At the r2SCAN+rVV10 level, the etch step *Al + *NH2 + HCl(g) → *Al-Cl + NH3(g) (HCl turning NH2 into NH3; once the site has reacted with 1 HCl) on AlN(10-10), with one OH on each top Al and one H on each top N (0.93 nm² cell) (remark: not checked against measurements; a better way to the gas may need less; includes a rearrangement after desorption; includes the relief of any strain from the step before; other bonds change too; the surface is metastable, as it has a lower form) shows a desorption energy of the gaseous product of 0.25 eV.

At the LDA level, a single quintuple layer of GaInSe<sub>3</sub> in the α-In<sub>2</sub>Se<sub>3</sub> type with Se-Ga-Se-In-Se atomic sheets from the bottom (optimized from a polar initial structure, lower metal tetrahedrally and upper metal octahedrally coordinated) (remark: not checked against measurements) shows a lattice constant of 3.877 Å, a thickness between its outer atomic planes of 6.43 Å, a height of the middle anion above the metals' mean of 0.314 Å, an out-of-plane 2D polarization (positive upward) of -11.50 pC/m and an electrostatic potential step (vacuum above minus below) of -1.298 V.

According to harmonic transition-state theory on optB88-vdW//rev-vdW-DF2, the reaction Co(acac)3* → Co(acac)2* + acac* on Co/Si-terminated CoSi(100) precovered with 2.6 CH3 per nm² (1.56 nm² cell, acac: acetylacetonate) (remark: the same calculation in rev-vdW-DF2 missed its lab check on clean surfaces' barriers; the surface itself rearranges; DFT didn't follow the whole path; an earlier saddle may be higher; may be too fast, as any rise to the separated fragments isn't counted) has a log10 of the forward rate constant in s⁻¹ (200 °C) of 0.2, a log10 of the forward rate constant in s⁻¹ (300 °C) of 2.3 and a log10 of the forward rate constant in s⁻¹ (400 °C) of 3.8.

According to TASK on r2SCAN geometries, InGaZnO4 (R3m) with Ta on 11.1% of the Zn sites (1.4×10²¹ cm⁻³) (crystal with Ga and Zn in separate layers, periodic array of neutral dopants, at the undoped r2SCAN lattice, site symmetry m, no spin-orbit coupling) (remark: not checked against measurements; another form is close in energy, and other methods may prefer it) has a Fermi level above the conduction band edge (undoped host with as many electrons in jellium) of 1.813 eV.

According to HSE06 at r2SCAN's lattice, the (Mn<sub>Ga</sub>–F<sub>N</sub>) defect complex in gallium(III) nitride (GaN) (charge +1, Cs symmetry, atom: the defect's F, with 3 Ga and 1 Mn as neighbours) has a single-atom (Einstein) wavenumber (stiffest axis, with all other atoms held) of 263 cm-1.

At the harmonic transition-state theory on r2SCAN+rVV10//rev-vdW-DF2 level, the reaction Ir(EtCp)(chd)* → Ir(cyclo[C(CHCH3)CHCHCHCH])(chd)* + H* on Ir(211) precovered with 5.5 H per nm² (1.82 nm² cell, chd: 1,3-cyclohexadiene) (remark: the same calculation in rev-vdW-DF2 missed its lab check on clean surfaces' barriers; an adsorbate's ring lies on the surface, and has nearly left its metal; may be too fast, as any rise to the separated fragments isn't counted) shows a log10 of the forward rate constant in s⁻¹ (200 °C) of 6.5, a log10 of the forward rate constant in s⁻¹ (300 °C) of 7.5 and a log10 of the forward rate constant in s⁻¹ (400 °C) of 8.3.

At the ωB97M-V/SMD//B3LYP-D4 level, Si–Ge bond cleavage in SiH<sub>2</sub>(OH)-GeH<sub>3</sub> (SiGe cluster model) by OH⁻ and N(CH<sub>3</sub>)<sub>4</sub>⁺ in aqueous solution (associative mechanism, 3 additional explicit waters, preformed etchant complex at 1 mol/L) (remark: this method missed its lab check; ωB97M-V's barriers for Ge and SiGe are far above those from measured etch rates) shows a Gibbs energy barrier at 25 °C (largest rise from the reactants or any minimum reached first) of 50.5 kJ/mol and a log10 of the Eyring rate per bond in s⁻¹ (25 °C, 1 mol/L of preassociated etchant) of 3.9.

At the harmonic transition-state theory on RPBE//rev-vdW-DF2 level, the reaction cyclo[C(CH3)N(CH3)SiHN(CH3)]* → SiHN(C(CH3)(NCH3))(CH3)* on Ni/Si-terminated NiSi(010) (axes b < a < c) shows a log10 of the forward rate constant in s⁻¹ (200 °C) of 13.0, a log10 of the forward rate constant in s⁻¹ (300 °C) of 13.1, a log10 of the forward rate constant in s⁻¹ (400 °C) of 13.1 and a log10 of the backward rate constant in s⁻¹ (300 °C) of 11.7.

According to r2SCAN-D4/SMD//B3LYP-D4, Si-N bond scission by aqueous H<sub>3</sub>PO<sub>4</sub> in Si(NH<sub>2</sub>)<sub>3</sub>-NH<sub>2</sub> (a model cluster for Si3N4) (microsolvated by 4 additional waters, etchant at 1 mol L⁻¹, second alternative to the lowest-energy path found, associative mechanism) (remark: this method missed its lab check; ωB97M-V's Si-N barriers are far below those from measured etch rates) has a Gibbs energy barrier at 25 °C (largest rise from the reactants or any minimum reached first) of 50.5 kJ/mol.

At the DD-PBE0 on HSE06 geometries level, a Bi<sub>Si</sub> center in sinoite (disilicon dinitride oxide) (charge 0, spin 1/2, about C1 symmetry, nucleus: N with 2 Si at 1.68 Å and 1 Bi at 2.11 Å, 3.95 Å from the atom with the most spin) shows an isotropic ¹⁴N hyperfine coupling a of 45.1 MHz, an axial ¹⁴N hyperfine coupling b (A∥ = a + 2b) of 12.8 MHz, a quadrupole coupling eQVzz/h of ¹⁴N of -2.59 MHz and a net spin on the atom (in its Voronoi cell) of 0.233 electrons.

At the LAK on r2SCAN geometries level, an In atom (with a share of the trapped electrons; neighbours O at 2.10, 2.10 and 2.38 Å; nearest metal Zn at 2.64 Å; 1.61 Å from the defect) at an O vacancy (charge 0; the missing O was bonded to 2 In and 2 Zn; nearest metals In at 1.6 Å, Zn at 1.8 Å, In at 2.3 Å, Zn at 2.5 Å and Zn at 3.4 Å) in non-crystalline In–Ga–Zn oxide with [In]:[Ga]:[Zn] = 2:1:3 (remark: such values missed their lab check, which had only other elements; a learned potential made the glass; the sign means little, as η is near 1) shows a quadrupole coupling C_Q of ¹¹⁵In of -372 MHz and a field-gradient asymmetry η of 0.96.

At the PBEsol (partly with r2SCAN force constants) + T-matrix and Boltzmann transport level, a Fe<sub>Zr</sub> center in m-zirconium oxide (orientation-averaged, defect charge -1, spin moment 5 μ<sub>B</sub>, concentration 1·10²⁰ cm⁻³, neglecting scattering by free electrons and holes) (remark: the same calculation in r2SCAN missed its lab check on dopants that give free carriers; the defect's scattering is probably a little low; leaves out scattering by the defect's spin or reorientation; the host's anharmonic force constants fit less well than usual) shows a lattice thermal conductivity at 300 K (with only the defect's force-constant change) of 8.86 W/(m K).

According to PBEsol with a finer k-mesh on r2SCAN+rVV10 geometries, a TaN(111)/t-Hf<sub>0.5</sub>Zr<sub>0.5</sub>O<sub>2</sub>(100)/TaN(111) capacitor (P42/nmc film, Ta-terminated electrodes) under short-circuit boundary conditions (8 cation planes thick, ordered alloy, clamped to the polar phase's lattice, pseudocubic indices, fourfold axis in the plane along the polar phase's long axis, rock-salt TaN strained to fit the film, abrupt single-domain model) (remark: not checked against measurements; some inner layers became distorted; an electrode reconstructed; an electrode reconstructed in the reference capacitor) has an energy relative to the same capacitor with a polar film of 19 meV per formula unit.

At the HISS level, the (H<sub>i</sub>–Nb<sub>Hf</sub>) defect complex in baddeleyite-type hafnium dioxide (N↑ − N↓ equivalent to 1 μB at q = +1 and 0 μB at q = 0, higher-lying local minimum at q = +1) (remark: this method missed its lab check) shows a transition level above valence band (+1/0) of 4.35 eV and a transition level below conduction band (+1/0) of 2.23 eV.

According to PBEsol on HSE06 geometries, the (Si<sub>B</sub>–C<sub>N</sub>) defect complex in boron nitride (BN) (space group F-43m) (charge +1, spin 1/2, about C3v symmetry, nucleus: N with 4 B at 1.56 Å, 4.95 Å from the atom with the most spin, mean of 3 alike) (remark: probably depends on the cell's size) has an isotropic ¹⁴N hyperfine coupling a of 0.56 MHz, an axial ¹⁴N hyperfine coupling b (A∥ = a + 2b) of 0.91 MHz, a quadrupole coupling eQVzz/h of ¹⁴N of 0.09 MHz and a net spin on the atom (in its Voronoi cell) of 0.014 electrons.

According to RPBE, Ir_2 adsorbed on the (2×1) O/W(110) surface with 0.50 ML O in triply coordinated sites (minimum-energy geometry found, adsorbate–surface reaction allowed) (remark: the same calculation in r2SCAN+rVV10 missed its lab check; it reacts with the surface, and a lower structure may well be missing) has a binding energy per atom against isolated adatoms (positive if bound) of 0.02 eV, an energy per atom relative to the bulk metal of 0.47 eV and a binding energy per atom against free atoms (positive if bound) of 6.06 eV.

At the r²SCAN level, an In atom (bonded to 6 O; 3.97 Å from the defect) at interstitial H (charge +1; as a hydroxyl; nearest metals In at 2.7 Å, In at 2.7 Å, In at 2.7 Å, In at 3.2 Å and In at 3.2 Å) in non-crystalline In–Ga–Zn oxide with [In]:[Ga]:[Zn] = 10:1:1 (remark: not checked against measurements; a learned potential made the glass; the structure isn't a minimum in HSE06; without the cell's charged background, about 0.2 eV higher per unit of positive charge; with the core hole its sign may differ) shows an initial-state In 1s binding-energy shift (relative to its element's mean in the defect-free film) of 0.09 eV and an initial-state In 1s binding-energy shift (relative to the same atom without the defect) of 0.11 eV.

According to r2SCAN on HSE06 geometries, Hf on Al's site next to Hf on Al's site in alpha-Al2O3 (space group R-3c) (charge -1, spin 1/2, about Ci symmetry, nucleus: Al with 6 O at 1.83 to 1.99 Å, 3.23 Å from the atom with the most spin, mean of 2 alike) (remark: the isotropic part lacks core polarization) has an isotropic ²⁷Al hyperfine coupling a of 20.6 MHz and an axial ²⁷Al hyperfine coupling b (A∥ = a + 2b) of 0.39 MHz.

At the HSE06 level, a Si atom (bonded to 1 H at 1.48 Å and 3 Si at 2.33 to 2.34 Å; bonded to the added H; 1.9 Å into the Si from the interface) at P on Si's site with added H (charge 0; 3.2 Å into the Si from the interface) in a stack of Si(001) with an overlayer of SiO<sub>2</sub> (remark: one small model of the interface) shows an intrinsic-atomic-orbital (IAO) charge of Si (ground state) of 0.01 e.

At the r2SCAN+rVV10//rev-vdW-DF2 level, the dissociation of adsorbed AlI<sub>3</sub> into adsorbed AlI<sub>2</sub> and I on Al/Ir-terminated IrAl(110) with 9.8 preadsorbed F atoms per nm² (periodic surface cell of 1.02 square nanometres) (remark: the same calculation in rev-vdW-DF2 missed its lab check on clean surfaces' barriers; the layer has a lower arrangement that the search missed; the barrier may be too high, as the path starts above the reactants' lowest state; the saddle has no imaginary mode on a rigid slab; the surface itself rearranges; the layer rearranges into a higher form than its reference, and a lower one may exist; the search may have missed a lower arrangement of the layer; may include a further rebuilding of the surface) shows an energy of the transition state relative to the gas-phase reactant of -3.61 eV.

According to PBEsol on rescaled r2SCAN geometries, a free-standing 1.21 nm thick (110) film of Rh (space group Fm-3m) (9 atomic layers, with 9.8 F atoms/nm² adsorbed in an ordered layer on the top face) (remark: this method missed its lab check on elements' work functions) has a work function (mean of the top and bottom faces) of 5.78 eV.

According to r²SCAN, an O atom (bonded to 3 Ga; 3.66 Å from the defect) at an O vacancy holding two H (charge +2; as one H on metal and a hydroxyl; the missing O was bonded to 3 Ga; nearest metals Ga at 1.7 Å, Ga at 2.1 Å, Ga at 2.9 Å, Ga at 3.3 Å and Ga at 3.4 Å) in Ga<sub>2</sub>O<sub>3</sub> in the amorphous phase (remark: not checked against measurements; a learned potential made the glass; without the cell's charged background, about 0.2 eV higher per unit of positive charge; with the core hole its sign may differ) has an initial-state O 1s binding-energy shift (relative to its element's mean in the defect-free film) of 0.70 eV and an initial-state O 1s binding-energy shift (relative to the same atom without the defect) of 0.15 eV.

At the r²SCAN level, an O atom (bonded to 4 Zn at 1.91 to 2.29 Å) in amorphous In-Zn oxide (In:Zn = 2:1) (defect-free, quenched sample 8) (remark: such values missed their lab check; a learned potential made the glass) shows a quadrupole coupling C_Q of ¹⁷O of 1.75 MHz and a field-gradient asymmetry η of 0.84.

According to rev-vdW-DF2, an ordered monolayer of the phosphonic acid C8H19O3P (R-PO(OH)2 → RPO3H* + ½ H2, R = octyl) on theta-TaN(0001) terminated by Ta (grafting density 4.48 molecules/nm², 1 per simulation cell) has a number of gauche bonds in the tails of 0 per cell, a mean number of bonds to the surface of 3 per molecule and a mean bond length from the molecule's O to the surface's Ta of 2.24 Å.